Crystal & System & Method & Remark & Result \\
\hline
oxidation of the Ge–Si bond in the SiGe cluster model GeH2(SiH3)-SiH3 by H2O2 in aqueous solution & 3 additional explicit water molecules, 1 M etchant, stepwise oxidation & ωB97M-V/C-PCM//B3LYP-D4 & this method missed its lab check & G(reactant complex) − G(separated reactants) at 25 °C 38.5 kJ/mol; free energy of the intermediate before bond cleavage with respect to the isolated reactants at 25 °C 114.1 kJ/mol; Gibbs energy of the second transition state relative to the separated reactants (Ge-O forms, Ge-Si breaks, O-O breaks and 2 H transfers, 25 °C) 138.9 kJ/mol; G_rel of the product complex (25 °C, reference: infinitely separated reactants) -391.3 kJ/mol \\
OH⁻-mediated Si–O bond breaking with N(CH3)4⁺ participation in the SiO2 model compound SiF3-OSi(OH)3 in water & 3 more waters included explicitly, 1 mol dm⁻³ etchant with its components already associated, proceeds associatively & PBE0-D3(BJ)/SMD//B3LYP-D4 & this method missed its lab check & G(reactant complex) − G(separated reactants) at 25 °C -37.0 kJ/mol; relative Gibbs energy of TS1 (Si-O bond forming and H transfer, 25 °C, separated reactants taken as zero) -27.1 kJ/mol; relative free energy ΔG of the adduct IM1 at 25 °C (separated reactants taken as zero) -89.2 kJ/mol; Gibbs free energy change ΔG on going from the separated reactants to the second TS (Si–O bond formation) at 25 °C -47.8 kJ/mol; free energy of intermediate 2 (an adduct) with respect to the isolated reactants at 25 °C -53.4 kJ/mol; Gibbs energy ΔG of transition state 3 (involving 3 hydrogen transfers) at 25 °C referenced to the reactants at infinite separation -21.7 kJ/mol \\
aqueous cleavage of the Si-H bond of Si(SiH3)(NH2)(OH)-H (a cluster model of silicon with nitrogen) by OH⁻ & explicit solvation by 3 further H2O, 1 mol dm⁻³ etchant, by an associative mechanism & ωB97M-V/SMD//B3LYP-D4 & this method missed its lab check & G(reactant complex) − G(separated reactants) at 25 °C -4.8 kJ/mol; relative Gibbs energy of TS1 (Si-O bond forming and H transfer, 25 °C, separated reactants taken as zero) 39.7 kJ/mol; Gibbs energy of the addition intermediate at 25 °C measured from the isolated reactants 16.1 kJ/mol; free energy of the second transition state (Si–H bond breaking with 2 hydrogen transfers) with respect to the isolated reactants at 25 °C 37.4 kJ/mol; G_rel of the product complex (25 °C, reference: infinitely separated reactants) -87.6 kJ/mol \\
cleavage of the Ge–O bond by HF in water for the Ge(OH)3-OGe(OH)3 cluster model of GeO2 & explicit solvation by 3 further H2O, 1 mol dm⁻³ etchant, by an associative mechanism & r2SCAN-D4/SMD//B3LYP-D4 & this method missed its lab check & G(reactant complex) − G(separated reactants) at 25 °C 0.7 kJ/mol; Gibbs free energy of the first transition state (Ge-F bond formation) relative to the separated reactants at 25 °C 22.2 kJ/mol; relative free energy ΔG of the adduct IM1 at 25 °C (separated reactants taken as zero) 6.8 kJ/mol; free energy of intermediate 2 (an adduct) with respect to the isolated reactants at 25 °C 2.0 kJ/mol; free energy at 25 °C of the third activated complex (cleavage of the Ge-O bond) with the separated reactants taken as zero 16.0 kJ/mol; G_rel of the product complex (25 °C, reference: infinitely separated reactants) -3.5 kJ/mol \\
HF2⁻ attack on a SiF3-OSi(OSiH3)3 cluster representing SiO2 with Si–O bond rupture in aqueous medium & explicit solvation by 3 further H2O, 1 mol dm⁻³ etchant, by an associative mechanism & PBE0-D3(BJ)/SMD//B3LYP-D4 & this method missed its lab check & G(reactant complex) − G(separated reactants) at 25 °C 33.0 kJ/mol; relative free energy ΔG of the adduct IM1 at 25 °C (separated reactants taken as zero) -21.3 kJ/mol; ΔG(TS2, Si–F formation + H transfer) vs. separated reactants at 25 °C 0.9 kJ/mol; free energy of intermediate 2 (an adduct) with respect to the isolated reactants at 25 °C -21.3 kJ/mol; Gibbs energy ΔG at 25 °C of the third intermediate (an adduct) referenced to infinitely separated reactants -29.9 kJ/mol; G_rel of the product complex (25 °C, reference: infinitely separated reactants) -36.0 kJ/mol \\
Si–Si bond breaking by HF attack on Si(SiH3)2(OH)-SiH3 in water (cluster model for Si) & no further explicit waters, etchant at 1 mol/L, direct path with no adduct & PBE0-D3(BJ)/SMD//B3LYP-D4 & this method missed its lab check & G(reactant complex) − G(separated reactants) at 25 °C 1.9 kJ/mol; Gibbs energy of the transition state relative to the separated reactants (Si-F forms, Si-Si breaks and H transfer, 25 °C) 162.9 kJ/mol; G_rel of the product complex (25 °C, reference: infinitely separated reactants) -83.4 kJ/mol \\
Si–Si bond scission by aqueous HF2⁻ in Si(SiH3)(SnH3)(OH)-SiH3 (SiGeSn cluster model) & explicit solvation by 3 further H2O, 1 mol dm⁻³ etchant, by an associative mechanism & ωB97M-V/SMD//B3LYP-D4 & this method missed its lab check & G(reactant complex) − G(separated reactants) at 25 °C 18.4 kJ/mol; Gibbs free energy of the first transition state (Si-F bond formation) relative to the separated reactants at 25 °C 52.4 kJ/mol; Gibbs energy of the addition intermediate at 25 °C measured from the isolated reactants 21.9 kJ/mol; G(TS2) − G(separated reactants) for Si–Si breaking with 2 H transfers at 25 °C 84.8 kJ/mol; G_rel of the product complex (25 °C, reference: infinitely separated reactants) -89.6 kJ/mol \\
aqueous cleavage of the Ta-O bond of TaO(OH)2-OTaO(OH)2 (a cluster model of Ta2O5) by oxalic acid & 3 further explicit waters, etchant at 1 mol/L & LC-ωPBE-D3(BJ)/SMD//B3LYP-D4 & this method missed its lab check; includes the metal's uptake of water; the metal may hold too few waters; forms with a further bridge, which can be much lower, were left out & G(reactant complex) − G(separated reactants) at 25 °C -67.8 kJ/mol; G_rel of the product complex (25 °C, reference: infinitely separated reactants) -94.7 kJ/mol \\
aqueous germanium–germanium bond oxidation in the Ge(GeH3)3–GeH3 cluster model of Ge with peracetic acid as the oxidant & +3 explicit H2O, 1 M etchant, 1-step oxidation & r2SCAN-D4/SMD//B3LYP-D4 & this method missed its lab check & G(reactant complex) − G(separated reactants) at 25 °C 27.6 kJ/mol; Gibbs energy of the transition state relative to the separated reactants (2 Ge-O bonds form, Ge-Ge breaks and O-O breaks, 25 °C) 94.1 kJ/mol; G_rel of the product complex (25 °C, reference: infinitely separated reactants) -308.6 kJ/mol \\
aqueous cleavage of the Hf-O bond of Hf(OH)3-OTi(OH)3 (a cluster model of doped or mixed HfO2) by HF & 3 additional explicit water molecules, 1 M etchant, pathway in which the metal first binds the incoming group & ωB97M-V/SMD//B3LYP-D4 & this method missed its lab check; includes the metal's uptake of water; the metal may hold too few waters; forms with a further bridge, which can be much lower, were left out & G(reactant complex) − G(separated reactants) at 25 °C -57.6 kJ/mol; Gibbs free energy of the first transition state (Hf-F bond formation) relative to the separated reactants at 25 °C -26.5 kJ/mol; relative Gibbs energy of intermediate 1 (bond intact, new group other than H2O on the metal center, 25 °C, separated reactants = 0) -96.3 kJ/mol; Gibbs free energy change from the isolated reactants to the second transition state (hydrogen transfer) at 25 °C -47.6 kJ/mol; Gibbs energy of the 2nd intermediate with respect to the infinitely separated reactants at 25 °C (bond retained, new group other than water coordinated to the metal) -74.5 kJ/mol; free energy at 25 °C of the third activated complex (cleavage of the Hf-O bond) with the separated reactants taken as zero -26.3 kJ/mol \\
the aqueous oxidation of the Si-Si bond of SiH2(OH)-Si(SiH3)2GeH3 (a cluster model of SiGe) by H2O2 & 3 further explicit waters, etchant at 1 mol/L, multistep oxidation & ωB97M-V/C-PCM//B3LYP-D4 & this method missed its lab check & G(reactant complex) − G(separated reactants) at 25 °C 28.2 kJ/mol; relative free energy ΔG of the adduct IM1 at 25 °C (separated reactants taken as zero) 86.1 kJ/mol; free energy of intermediate 2 (an adduct) with respect to the isolated reactants at 25 °C 43.4 kJ/mol; Gibbs energy of the third transition state relative to the separated reactants (Si-O forms, Si-Si breaks, O-O breaks and H transfer, 25 °C) 85.9 kJ/mol; G_rel of the product complex (25 °C, reference: infinitely separated reactants) -479.6 kJ/mol \\
cleavage of the Ge–Si bond by HF in water for the GeH2(OH)-SiH3 cluster model of SiGe & microsolvated by 3 additional H2O, c(etchant) = 1 mol/L, direct path without an adduct & r2SCAN-D4/SMD//B3LYP-D4 & this method missed its lab check & G(reactant complex) − G(separated reactants) at 25 °C 12.7 kJ/mol; Gibbs energy at 25 °C of the activated complex (formation of Ge–F, rupture of Ge–Si, 4 hydrogen transfers) taking the separated reactants as zero 141.4 kJ/mol; G_rel of the product complex (25 °C, reference: infinitely separated reactants) -12.2 kJ/mol \\
wet-etch step in which aqueous F⁻ breaks the Ge-H bond of the germanium model cluster GeH(GeH3)2-H & microsolvated by 3 additional H2O, c(etchant) = 1 mol/L, direct path without an adduct & LC-ωPBE-D3(BJ)/SMD//B3LYP-D4 & this method missed its lab check & G(reactant complex) − G(separated reactants) at 25 °C 33.6 kJ/mol; activation free energy ΔG‡ for Ge–H scission with Ge–F bond formation and H transfer at 25 °C (referenced to infinitely separated reactants) 180.6 kJ/mol; G_rel of the product complex (25 °C, reference: infinitely separated reactants) 63.3 kJ/mol \\
aqueous Ge-H bond breaking on germanium (GeH(GeH3)2-H cluster) with HF as the etching species & no further explicit waters, etchant at 1 mol/L, direct path with no adduct & PBE0-D3(BJ)/SMD//B3LYP-D4 & this method missed its lab check & G(reactant complex) − G(separated reactants) at 25 °C 20.3 kJ/mol; activation free energy ΔG‡ for Ge–H scission with Ge–F bond formation and H transfer at 25 °C (referenced to infinitely separated reactants) 171.7 kJ/mol; G_rel of the product complex (25 °C, reference: infinitely separated reactants) -7.4 kJ/mol \\
the aqueous cleavage of the Si-Si bond of SiH2(OH)-SiH3 (a cluster model of silicon) by HF2⁻ & 3 further explicit waters, etchant at 1 mol/L, associative path & LC-ωPBE-D3(BJ)/SMD//B3LYP-D4 & this method missed its lab check & G(reactant complex) − G(separated reactants) at 25 °C 22.6 kJ/mol; Gibbs free energy of the first transition state (Si-F bond formation) relative to the separated reactants at 25 °C 60.5 kJ/mol; relative free energy ΔG of the adduct IM1 at 25 °C (separated reactants taken as zero) 35.1 kJ/mol; Gibbs free energy ΔG at 25 °C of the second transition state, in which the Si–Si bond breaks, referenced to infinitely separated reactants 80.9 kJ/mol; G_rel of intermediate 2 after bond scission and attachment of a new group to the center (25 °C, reference: separated reactants) 74.3 kJ/mol; ΔG(separated reactants → H-transfer TS3) at 25 °C 72.4 kJ/mol \\
aqueous oxidation of the Si-Si bond of SiH2-SiH2 in the ring SiH2(SiH2)5 (a cluster model of amorphous silicon) by HO2⁻ & 3 additional explicit water molecules, 1 M etchant, stepwise oxidation & LC-ωPBE-D3(BJ)/SMD//B3LYP-D4 & this method missed its lab check & G(reactant complex) − G(separated reactants) at 25 °C 30.9 kJ/mol; Gibbs free energy of the first transition state (Si-O bond formation) relative to the separated reactants at 25 °C 38.1 kJ/mol; Gibbs energy of the addition intermediate at 25 °C measured from the isolated reactants 29.3 kJ/mol; ΔG‡ of TS2 for Si–O formation with Si–Si cleavage, O–O cleavage and H transfer at 25 °C, measured from the separated reactants 72.7 kJ/mol; G_rel of the product complex (25 °C, reference: infinitely separated reactants) -470.1 kJ/mol \\
Si–N bond cleavage in Si(NH2)2(OH)-NHSiH3 (silicon nitride cluster model) via acid hydrolysis with aqueous H3O⁺ & no further explicit waters, etchant at 1 mol/L, associative path & DLPNO-CCSD(T)/CBS//B3LYP-D4 plus ωB97M-V/SMD solvation & this method missed its lab check; with so few waters the separated reactants lie too high, so the etchant seems too reactive & G(reactant complex) − G(separated reactants) at 25 °C -85.5 kJ/mol; relative Gibbs energy of TS1 (Si-O bond forming and H transfer, 25 °C, separated reactants taken as zero) -8.8 kJ/mol; relative free energy ΔG of the adduct IM1 at 25 °C (separated reactants taken as zero) -137.1 kJ/mol; Gibbs free energy change from the isolated reactants to the second transition state (hydrogen transfer) at 25 °C -8.8 kJ/mol; free energy of intermediate 2 (an adduct) with respect to the isolated reactants at 25 °C -115.5 kJ/mol; free energy at 25 °C of the third activated complex (cleavage of the Si-N bond) with the separated reactants taken as zero -90.0 kJ/mol \\
Si–O cleavage reaction Si(CH3)3–OSiH3 + HF + H3PO4 in water (cluster model of low-k OSG) & direct reaction with 1 M pre-associated etchant without forming an adduct, 3 extra explicit solvent waters & ωB97M-V/SMD//B3LYP-D4 & this method missed its lab check & G(reactant complex) − G(separated reactants) at 25 °C 24.4 kJ/mol; Gibbs energy at 25 °C of the activated complex (formation of Si–F, rupture of Si–O, 4 hydrogen transfers) taking the separated reactants as zero 99.6 kJ/mol; G_rel of the product complex (25 °C, reference: infinitely separated reactants) 20.8 kJ/mol \\
aqueous cleavage of the Si-O bond of SiH-O at a corner of the cage Si4O6, whose other corners bear H (a cluster model of hydrogen silsesquioxane) by F⁻ & explicit solvation by 3 further H2O, 1 mol dm⁻³ etchant, by an associative mechanism & LC-ωPBE-D3(BJ)/SMD//B3LYP-D4 & this method missed its lab check & G(reactant complex) − G(separated reactants) at 25 °C 45.1 kJ/mol; Gibbs energy of the addition intermediate at 25 °C measured from the isolated reactants 3.4 kJ/mol; G(TS2) − G(separated reactants) for the Si–O bond-breaking step at 25 °C 8.9 kJ/mol; G_rel of the product complex (25 °C, reference: infinitely separated reactants) -49.1 kJ/mol \\
HF-induced Si–O bond rupture in aqueous solution for the borosilicate glass model SiF3-OB(OH)2 & explicit solvation by 3 further H2O, 1 mol dm⁻³ etchant, by an associative mechanism & DLPNO-CCSD(T)/CBS//B3LYP-D4 plus ωB97M-V/SMD solvation & this method missed its lab check & G(reactant complex) − G(separated reactants) at 25 °C 31.5 kJ/mol; relative Gibbs energy of TS1 (Si-F bond forming and H transfer, 25 °C, separated reactants taken as zero) 38.8 kJ/mol; relative free energy ΔG of the adduct IM1 at 25 °C (separated reactants taken as zero) 2.6 kJ/mol; ΔG(TS2, Si–O formation + H transfer) vs. separated reactants at 25 °C 34.6 kJ/mol; free energy of intermediate 2 (an adduct) with respect to the isolated reactants at 25 °C 13.9 kJ/mol; Gibbs energy ΔG at 25 °C of the third intermediate (an adduct) referenced to infinitely separated reactants -2.0 kJ/mol \\
the aqueous cleavage of the Si-Si bond of SiH3-SiH3 (a cluster model of silicon) by HF2⁻ & 3 further explicit waters, etchant at 1 mol/L, associative path & r2SCAN-D4/SMD//B3LYP-D4 & this method missed its lab check & G(reactant complex) − G(separated reactants) at 25 °C 26.5 kJ/mol; G(TS1) − ΣG(isolated reactants) at 25 °C (Si–F bond formation and 2 H transfers) 62.2 kJ/mol; relative free energy ΔG of the adduct IM1 at 25 °C (separated reactants taken as zero) 56.6 kJ/mol; G_rel of intermediate 2 after bond scission and attachment of a new group to the center (25 °C, reference: separated reactants) 93.1 kJ/mol; free-energy change for forming the third intermediate (cleaved bond, new group at the reaction centre) from the separated reactants at 25 °C 89.1 kJ/mol; G_rel of the product complex (25 °C, reference: infinitely separated reactants) -66.3 kJ/mol \\
the aqueous cleavage of the Ge-H bond of GeH2(GeH3)-H (a cluster model of germanium) by OH⁻ & 3 further explicit waters, etchant at 1 mol/L, direct path with no adduct & ωB97M-V/SMD//B3LYP-D4 & this method missed its lab check & G(reactant complex) − G(separated reactants) at 25 °C 29.4 kJ/mol; Gibbs energy with respect to the infinitely separated reactants of the intermediate with the bond cleaved and a new group attached to the centre at 25 °C 114.3 kJ/mol; Gibbs free energy change from the isolated reactants to the second transition state (hydrogen transfer) at 25 °C 122.0 kJ/mol; G_rel of the product complex (25 °C, reference: infinitely separated reactants) 18.1 kJ/mol \\
the aqueous cleavage of the Si-H bond of SiH(SiH3)2-H (a cluster model of silicon) by water (helped by HF) & 3 further explicit waters, etchant at 1 mol/L, associative path & r2SCAN-D4/SMD//B3LYP-D4 & this method missed its lab check & G(reactant complex) − G(separated reactants) at 25 °C 31.2 kJ/mol; relative Gibbs energy of TS1 (Si-O bond forming and H transfer, 25 °C, separated reactants taken as zero) 127.0 kJ/mol; Gibbs energy of the addition intermediate at 25 °C measured from the isolated reactants 119.0 kJ/mol; G_rel of the product complex (25 °C, reference: infinitely separated reactants) -19.9 kJ/mol \\
aqueous cleavage of the Ge-Ge bond of GeH3-GeH3 (a cluster model of germanium) by F⁻ & microsolvated by 3 additional H2O, c(etchant) = 1 mol/L, direct path without an adduct & ωB97M-V/C-PCM//B3LYP-D4 & this method missed its lab check & G(reactant complex) − G(separated reactants) at 25 °C 43.1 kJ/mol; Gibbs energy of the first intermediate relative to the separated reactants (with the bond broken and a new group on the center, 25 °C) 128.6 kJ/mol; G_rel of intermediate 2 after bond scission and attachment of a new group to the center (25 °C, reference: separated reactants) 120.1 kJ/mol; ΔG(separated reactants → H-transfer TS3) at 25 °C 142.1 kJ/mol; G_rel of the product complex (25 °C, reference: infinitely separated reactants) 62.9 kJ/mol \\
aqueous-phase scission of the tungsten–oxygen bond in WO2(OH)-OWO2OH (a molecular model for WO3) by the Cl⁻ ion & 3 additional explicit water molecules, 1 M etchant, pathway in which the metal first binds the incoming group & r2SCAN-D4/SMD//B3LYP-D4 & this method missed its lab check; includes the metal's uptake of water; the metal may hold too few waters; forms with a further bridge, which can be much lower, were left out & G(reactant complex) − G(separated reactants) at 25 °C -35.9 kJ/mol; Gibbs free energy of the first transition state (W-Cl bond formation) relative to the separated reactants at 25 °C -16.8 kJ/mol; relative Gibbs energy of intermediate 1 (bond intact, new group other than H2O on the metal center, 25 °C, separated reactants = 0) -43.1 kJ/mol; Gibbs free energy change from the isolated reactants to the second transition state (hydrogen transfer) at 25 °C -15.9 kJ/mol; Gibbs energy of the 2nd intermediate with respect to the infinitely separated reactants at 25 °C (bond retained, new group other than water coordinated to the metal) -12.7 kJ/mol; free energy at 25 °C of the third activated complex (cleavage of the W-O bond) with the separated reactants taken as zero -5.0 kJ/mol \\
Ge–Si bond scission in aqueous GeH2(SiH3)-SiH3, a molecular model of SiGe, by H2O with the aid of HF & microsolvated by 3 additional H2O, c(etchant) = 1 mol/L, direct path without an adduct & ωB97M-V/SMD//B3LYP-D4 & this method missed its lab check & G(reactant complex) − G(separated reactants) at 25 °C 30.1 kJ/mol; Gibbs energy of the transition state relative to the separated reactants (Si-F forms, Ge-O forms, Ge-Si breaks and H transfer, 25 °C) 182.9 kJ/mol; G_rel of the product complex (25 °C, reference: infinitely separated reactants) 30.3 kJ/mol \\
cleavage of the Si–N bond by HF in water for the Si(CH3)(OH)2-NHSiH3 cluster model of SiCN & explicit solvation by 3 further H2O, 1 mol dm⁻³ etchant, by an associative mechanism & LC-ωPBE-D3(BJ)/SMD//B3LYP-D4 & this method missed its lab check & G(reactant complex) − G(separated reactants) at 25 °C 28.6 kJ/mol; Gibbs free energy of the first transition state (Si-F bond formation) relative to the separated reactants at 25 °C 50.8 kJ/mol; Gibbs energy of the addition intermediate at 25 °C measured from the isolated reactants 0.3 kJ/mol; G(TS2) − G(separated reactants) for the Si–N bond-breaking step at 25 °C 10.1 kJ/mol; G_rel of the product complex (25 °C, reference: infinitely separated reactants) -28.6 kJ/mol \\
the aqueous cleavage of the Ge-H bond of Ge(SiH3)2(OH)-H (a cluster model of SiGe) by F⁻ & 3 further explicit waters, etchant at 1 mol/L, associative path & LC-ωPBE-D3(BJ)/SMD//B3LYP-D4 & this method missed its lab check & G(reactant complex) − G(separated reactants) at 25 °C 28.2 kJ/mol; Gibbs energy of the addition intermediate at 25 °C measured from the isolated reactants 49.5 kJ/mol; free energy of the second transition state (Ge–H bond breaking with 2 hydrogen transfers) with respect to the isolated reactants at 25 °C 153.4 kJ/mol; G_rel of the product complex (25 °C, reference: infinitely separated reactants) 38.7 kJ/mol \\
Si-Si oxidation in the SiH2(OH)-SiF3 silicon cluster model by H2O2(aq) & 3 additional explicit water molecules, 1 M etchant, stepwise oxidation & PBE0-D3(BJ)/SMD//B3LYP-D4 & this method missed its lab check & G(reactant complex) − G(separated reactants) at 25 °C 22.5 kJ/mol; relative Gibbs energy of TS1 (Si-O bond forming and H transfer, 25 °C, separated reactants taken as zero) 19.4 kJ/mol; free energy of the intermediate before bond cleavage with respect to the isolated reactants at 25 °C 20.9 kJ/mol; ΔG‡ of TS2 for Si–O formation with Si–Si cleavage, O–O cleavage and H transfer at 25 °C, measured from the separated reactants 36.3 kJ/mol; G_rel of the product complex (25 °C, reference: infinitely separated reactants) -538.4 kJ/mol \\
aqueous cleavage of the Si-O bond of Si(CH3)3-OSi(OH)3 (a cluster model of a silylated oxide or low-k film) by HF with HCl & direct reaction with 1 M pre-associated etchant without forming an adduct, 3 extra explicit solvent waters & LC-ωPBE-D3(BJ)/SMD//B3LYP-D4 & this method missed its lab check & G(reactant complex) − G(separated reactants) at 25 °C 14.9 kJ/mol; Gibbs energy at 25 °C of the activated complex (formation of Si–F, rupture of Si–O, 2 hydrogen transfers) taking the separated reactants as zero 95.3 kJ/mol; G_rel of the product complex (25 °C, reference: infinitely separated reactants) 16.9 kJ/mol \\
oxidation of the Si–Ge bond in the SiGe cluster model Si(GeH3)(OH)2-GeH3 by HOCl in aqueous solution & 3 additional explicit water molecules, 1 M etchant, stepwise oxidation & ωB97M-V/SMD//B3LYP-D4 & this method missed its lab check & G(reactant complex) − G(separated reactants) at 25 °C 20.9 kJ/mol; Gibbs energy of the addition intermediate at 25 °C measured from the isolated reactants 70.8 kJ/mol; Gibbs energy of the second transition state relative to the separated reactants (Ge-O forms, Si-Ge breaks and O-Cl breaks, 25 °C) 86.2 kJ/mol; G_rel of the product complex (25 °C, reference: infinitely separated reactants) -392.3 kJ/mol \\
HCl-induced gallium–nitrogen bond cleavage in [Ga(OH)3–NH2]⁻(aq) (a molecular model of GaN under basic conditions) & with 3 extra waters treated explicitly, 1 mol L⁻¹ preassembled etchant, metal first coordinates the incoming group & PBE0-D3(BJ)/SMD//B3LYP-D4 & this method missed its lab check; includes the metal's uptake of water; the metal may hold too few waters & G(reactant complex) − G(separated reactants) at 25 °C -107.1 kJ/mol; Gibbs free energy of the first transition state (Ga-Cl bond formation) relative to the separated reactants at 25 °C -96.3 kJ/mol; Gibbs energy with respect to the infinitely separated reactants of the intermediate with the bond intact and a new group other than water coordinated to the metal at 25 °C -100.1 kJ/mol; G(TS2) − G(separated reactants) for the Ga–N bond-breaking step at 25 °C -70.3 kJ/mol; G_rel of the product complex (25 °C, reference: infinitely separated reactants) -90.9 kJ/mol \\